Calculated properties

1. O4SbSc (Cmmm, orthorhombic), temperature: 300: r²SCAN largest principal value of the r2SCAN BTE lattice thermal conductivity tensor at 300 K 52.66 W/(m·K), κ_lat along the lowest-conductivity axis (T = 300 K, BTE, r²SCAN) 19.94 W/(m·K), ratio of maximum to minimum directional lattice thermal conductivity at 300 K from the Boltzmann transport equation with the r2SCAN functional 2.64, average LTC at 300 K excluding isotope scattering, from r2SCAN Boltzmann transport calculations 34.51 W/(m·K), r2SCAN BTE mode-averaged phonon linewidth normalized by frequency at 300 K 0.9 %, wave-like tunneling fraction of the lattice thermal conductivity at 300 K from the Boltzmann transport equation with r2SCAN 1 %
2. KO6SbTe (P312, trigonal), temperature: 300: r²SCAN largest principal value of the r2SCAN BTE lattice thermal conductivity tensor at 300 K 11.84 W/(m·K), minimum over directions of the r2SCAN lattice thermal conductivity (LTC) at 300 K 1.21 W/(m·K), r2SCAN anisotropy ratio (max/min) of the lattice thermal conductivity κL at 300 K 9.8, average LTC at 300 K excluding isotope scattering, from r2SCAN Boltzmann transport calculations 8.41 W/(m·K), mean relative phonon linewidth at 300 K (r2SCAN) 1.3 %, wave-like tunneling fraction of the lattice thermal conductivity at 300 K from the Boltzmann transport equation with r2SCAN 2 %
3. LuO6Pb2Sb (C2/c, monoclinic), temperature: 300: r²SCAN largest principal value of the r2SCAN BTE lattice thermal conductivity tensor at 300 K 1.41 W/(m·K), κ_lat along the lowest-conductivity axis (T = 300 K, BTE, r²SCAN) 1.19 W/(m·K), ratio of maximum to minimum directional lattice thermal conductivity at 300 K from the Boltzmann transport equation with the r2SCAN functional 1.18, average LTC at 300 K excluding isotope scattering, from r2SCAN Boltzmann transport calculations 1.31 W/(m·K), mean relative phonon linewidth at 300 K (r2SCAN) 5.7 %, wave-like tunneling fraction of the lattice thermal conductivity at 300 K calculated with r2SCAN 35 %
4. IrSSb (Pmn21, orthorhombic), temperature: 300: r²SCAN largest principal value of the r2SCAN BTE lattice thermal conductivity tensor at 300 K 32.49 W/(m·K), κ_lat along the lowest-conductivity axis (T = 300 K, BTE, r²SCAN) 23.48 W/(m·K), ratio of maximum to minimum directional lattice thermal conductivity at 300 K from the Boltzmann transport equation with the r2SCAN functional 1.38, average LTC at 300 K excluding isotope scattering, from r2SCAN Boltzmann transport calculations 27.54 W/(m·K), mean free path above which phonons carry half of the heat at 300 K (Boltzmann transport, r²SCAN) 135.4 nm